First-principles data

Al2O3 (R-3c), corundum-type structure, in tension along [0001], other stresses relaxed
functional: RPBE
remark: not checked against measurements; in r2SCAN an instability sets in before the peak
engineering tensile strain at peak stress: 17.5 %

cubic iridium (Ir) (#225), tensile loading in the [110] direction, uniaxial stress state
functional: PBEsol
remark: not checked against measurements; in r2SCAN an instability sets in before the peak
engineering tensile strain at peak stress: 10 %

cubic gallium monoarsenide (GaAs) (#216), tensile loading in the [210] direction, uniaxial stress state
functional: PBEsol
remark: not checked against measurements
engineering tensile strain at peak stress: 21 %

hexagonal tantalum(III) nitride (TaN) (#187), WC-type, uniaxial tension along [10$\bar{1}$0], other stress components relaxed
functional: PBEsol
remark: not checked against measurements
engineering tensile strain at peak stress: 20 %

cubic cobalt disilicide (CoSi$_{2}$) (#225), C1 (fluorite) structure, fully relaxed tensile deformation in the [110] direction
functional: PBEsol
remark: not checked against measurements; in r2SCAN an instability sets in before the peak
engineering tensile strain at peak stress: 14.4 %

cubic molybdenum (Mo) (#229), tensile loading in the [210] direction, uniaxial stress state
functional: RPBE
remark: not checked against measurements
engineering tensile strain at peak stress: 12.5 %

cubic indium monoarsenide (InAs) (#216), tensile loading in the [100] direction, uniaxial stress state
functional: PBEsol
remark: not checked against measurements
engineering tensile strain at peak stress: 30 %

cubic boron monoarsenide (BAs) (#216), tensile loading in the [111] direction, uniaxial stress state
functional: RPBE
remark: not checked against measurements
engineering tensile strain at peak stress: 14.3 %

cubic metallic rhodium (Rh) (#225), tensile loading in the [100] direction, uniaxial stress state
functional: PBEsol
remark: not checked against measurements; in r2SCAN an instability sets in before the peak
engineering tensile strain at peak stress: 32.5 %

hexagonal carborundum (SiC) (#186), 4H phase, stretched in the [10$\bar{1}$0] direction, transverse and shear stresses relaxed
functional: RPBE
remark: not checked against measurements
engineering tensile strain at peak stress: 17.5 %

cubic copper (Cu) (#225), tensile loading in the [221] direction, uniaxial stress state
functional: RPBE
remark: not checked against measurements
engineering tensile strain at peak stress: 6.9 %

cubic aluminium (Al) (#225), tensile loading in the [111] direction, uniaxial stress state
functional: PBEsol
remark: not checked against measurements; in r2SCAN an instability sets in before the peak
engineering tensile strain at peak stress: 30 %

orthorhombic nickel monosilicide (NiSi) (#62), MnP prototype, b < a < c setting, [001] tensile loading, other stresses relaxed to zero
functional: PBEsol
remark: not checked against measurements; the functionals may not fail in the same way; not well converged with the k-mesh, so an early peak may not be real
engineering tensile strain at peak stress: 5.0 %

BN (P63/mmc), layered hexagonal structure, in tension along [0001], other stresses relaxed
functional: rev-vdW-DF2
remark: not checked against measurements
engineering tensile strain at peak stress: 17.5 %

cubic ruthenium monoaluminide (RuAl) (#221), tensile loading in the [211] direction, uniaxial stress state
functional: r²SCAN
remark: not checked against measurements; run without spin, though a magnetic state lies lower at the highest stress; in r2SCAN an instability sets in before the peak
engineering tensile strain at peak stress: 20 %

cubic indium monophosphide (InP) (#216), tensile loading in the [110] direction, uniaxial stress state
functional: RPBE
remark: not checked against measurements
engineering tensile strain at peak stress: 25 %